First-principles data

Ti4C2PSe(11-20) slab [P-6m2], 8.0 Å film by r2SCAN+SOC => average DOS within approximately ±0.2 eV of the Fermi level 0.453 states/eV per atom
Ti2CoGa3(10-10) slab [P6_3/mmc], 8.7 Å film by r2SCAN => average DOS within approximately ±0.2 eV of the Fermi level 0.545 states/eV per atom, electron spin polarization in an energy window around EF 3.25 %, maximum local spin moment 1.053 Bohr magnetons
BaMnRhP2(100) slab [I-4m2], 7.8 Å film by r2SCAN => average DOS within approximately ±0.2 eV of the Fermi level 0.410 states/eV per atom, electron spin polarization in an energy window around EF 21.14 %, maximum local spin moment 3.475 Bohr magnetons
Ti3Pt2PdZn2Al(010) slab [Amm2], 19.3 Å film by r2SCAN+SOC => average DOS within approximately ±0.2 eV of the Fermi level 0.728 states/eV per atom
VCo3Ga2(101) slab [P4/mmm], 10.4 Å film by vdW-DF2 => average DOS within approximately ±0.2 eV of the Fermi level 0.730 states/eV per atom
WSi2C3(100) slab [I-4m2], 7.8 Å film by HSE06 => average DOS within approximately ±0.2 eV of the Fermi level 0.115 states/eV per atom
Sc3SiSe2(010) slab [C2/c], 5.7 Å film by r2SCAN+SOC => average DOS within approximately ±0.2 eV of the Fermi level 0.551 states/eV per atom
TiIrGe(010) slab [Pnma], 3.9 Å film by r2SCAN => average DOS within approximately ±0.2 eV of the Fermi level 0.720 states/eV per atom
Y3RhPd2InSn2(110) slab [Amm2], 3.6 Å film by r2SCAN (remark: doubtful) => average DOS within approximately ±0.2 eV of the Fermi level 0.708 states/eV per atom
PbMn2O6(11-20) slab [P-31m], 9.8 Å film by HSE06 (remark: not the ground state) => average DOS within approximately ±0.2 eV of the Fermi level 0.145 states/eV per atom, electron spin polarization in an energy window around EF 50.96 %, maximum local spin moment 2.633 Bohr magnetons
W3MoCr2 [P4/mmm], (110) surface, 8.6 Å film by BLYP => average DOS within approximately ±0.2 eV of the Fermi level 0.910 states/eV per atom
Co2AgCu [I4/mmm], (100) surface, 5.3 Å film by HSE06 (remark: doubtful) => average DOS within approximately ±0.2 eV of the Fermi level 0.268 states/eV per atom, electron spin polarization in an energy window around EF -1.98 %